Calculated properties

PBEsol gives CoIr3Pt8 [C2/m] a ΔHf of 0.05 eV per atom.
PBEsol gives Nb2Ti2CN3 [Pm] a bulk modulus of 290 GPa.